Calculated properties

| Formula | Space group | Method | Remark | N_v*K* for holes (HSE06) | m_h* in the lightest direction (HSE06) [mₑ] | HSE06-calculated hole mass m_h along the highest-mass direction [mₑ] | Smallest HSE06 direct gap between the top two valence bands near the band edge [eV] | Assured valence-band Fermi surface complexity factor N_v*K* from HSE06 | Assured DOS mass m_d* for holes from HSE06 [mₑ] |
|---|---|---|---|---|---|---|---|---|---|
| stannite CuGaSe4Zn2 | I-42m, #121 | HSE06 | - | 1.0 | 0.57 | 0.74 | 0.01 | 1.0 | 0.69 |
| tetragonal AgS2Tm | I4_1md, #109 | HSE06 | without spin-orbit coupling | 5.7 | 0.42 | 3.14 | 0.00 | 5.7 | 1.88 |
| rhombohedral HoInS2 | R-3m, #166 | HSE06 | without spin-orbit coupling | 1.3 | 0.15 | 0.55 | 1.67 | 1.3 | 0.35 |
| tetragonal TlInTe2 | I4/mcm | HSE06 | - | 1.4 | 0.29 | 1.51 | 0.62 | 1.4 | 0.50 |
| tetragonal SrS2 (strontium disulfide) | I4/mcm, #140 | HSE06 | - | 1.4 | 0.38 | 2.30 | 1.19 | 1.4 | 0.67 |
| Ho2CuGe4O12 | P-1 | HSE06 | without spin-orbit coupling | 1.3 | 1.49 | 14.95 | 0.46 | 1.0 | 1.99 |
| cubic HgSe4Zn3 | P-43m, #215 | HSE06 | - | 2.0 | 0.70 | 0.70 | 0.00 | 2.0 | 1.10 |
| monoclinic Ag2GeHgSe2Te2 | C2, #5 | HSE06 | - | 1.2 | 0.21 | 1.09 | 0.12 | 1.2 | 0.43 |